First-principles data

Calculations on a Mn-for-Zr substitution in ordered Hf0.5Zr0.5O2 (space group Cmmm) with HSE06 hybrid DFT yield a nearest-neighbor Mn-O distance (charge state -1) of 2.00 Å, a displacement of Mn from the lattice site in charge state -1 of 0.00 Å, a nearest-neighbor Mn-O distance (charge state -2) of 2.15 Å and a displacement of Mn from the lattice site in charge state -2 of 0.00 Å.